Computed values

Crystal & Space group & System & Method & Result & expt. \\
\hline
tetragonal Ti$_{4}$CuGa$_{5}$ (110) & P4/m & thickness t = 13.1 Å & DFT (r2SCAN) & mean distance to the nearest neighbour 2.628 Å; distance between the film's outermost nuclei 11.97 Å; shortest distance between two atoms 2.435 Å & - \\
monoclinic hafnium trisulfide & P2$_{1}$/m & - & DD-PBE0 & calculated widest gap near the Fermi level 2.007 eV; calculated gap between filled and empty levels 2.007 eV & optical gap = 2.8 eV (ZrSe3 type, optical absorption) \\
TlCdSb & - & (010) film, about 10 Å thick, with Na for the outermost Tl & DFT (r2SCAN) & calculated smallest direct gap 1.048 eV & - \\
monoclinic Ba$_{2}$SnBi$_{2}$ & C2/m & - & DFT (r2SCAN) & density 6.724 g/cm³; mean distance to the nearest neighbour 3.191 Å; lattice constant a 13.37 Å; lattice constant b 4.816 Å; lattice constant c 13.52 Å; β of the conventional cell 112.9 ° & - \\